formula, symmetry, system, functional, remark, binding energy (positive for attraction) [eV]
copper, Fm-3m, "pair of substitutional vanadium (replacing copper) and interstitial nitrogen atoms, separated by 3.04 Å, 3 host atoms adjacent to both, 6 Cu around N, 108-site supercell", PBEsol on rescaled r2SCAN geometries, not checked against measurements; may not be converged with the k-mesh, -0.042